DFT results

With harmonic transition-state theory on r²SCAN+rVV10//rev-vdW-DF2, we obtain for MoO2I2* + Zn* → MoO2I* + ZnI* on Mo(110) (remark: the same calculation in rev-vdW-DF2 missed its lab check on barriers; a bond is so stretched that an adsorbate may be little more than its pieces; the barrier may be too low, as DFT didn't follow the whole path) a log10 of the reverse rate constant in s⁻¹ at 300 °C, per site at unit coverages of 2.8.
Calculations on AlHCl* → AlCl* + H* on Ru(0001) with harmonic transition-state theory on rev-vdW-DF2 (remark: this method missed its lab check on barriers) yield a log10 of the reverse rate constant in s⁻¹ at 300 °C, per site at unit coverages of 12.3.
Calculations on the reaction MoO2Cl2* + SiI3* → MoO2Cl* + SiClI3* on Si-terminated tetragonal MoSi2(112) with harmonic transition-state theory on r²SCAN+rVV10//rev-vdW-DF2 (remark: the same calculation in rev-vdW-DF2 missed its lab check on barriers; the surface itself rearranges; an adsorbate has partly split; close to its periodic image, so may depend on the cell's size; only an estimate, as no saddle converged) yield a log10 of the reverse rate constant in s⁻¹ at 300 °C, per site at unit coverages of -5.4.
With harmonic transition-state theory on r²SCAN+rVV10//rev-vdW-DF2, we obtain for the reaction SiClI3* → SiI3* + Cl* on Si/Ti-terminated C54-TiSi2(131) (axes a < b < c) (remark: the same calculation in rev-vdW-DF2 missed its lab check on barriers; it probably has a faster way to split; only an estimate, as no saddle converged; a reactant or product has no intact minimum) a log10 of the reverse rate constant in s⁻¹ at 300 °C, per site at unit coverages of -2.6.
Calculations on NH3* + O* → NH2* + OH* on Rh(111) with harmonic transition-state theory on r²SCAN+rVV10//rev-vdW-DF2 (remark: the same calculation in rev-vdW-DF2 missed its lab check on barriers; the slab's lower magnetic state isn't used) yield a log10 of the reverse rate constant in s⁻¹ at 300 °C, per site at unit coverages of 7.1.